* clean monoclinic HfO₂(1̄11) surface, Hf atom (bonded to 4 I, and to 2 O of the surface) of intact adsorbed HfI4, coverage 0.76 per nm²: HSE06 ΔSCF on r2SCAN+rVV10 geometries (remark: not checked against measurements; less sure for a transition metal in a compound) ΔE_B(Hf 4f7/2) relative to Hf bound to 4 I in HfI₄(g) -1.42 eV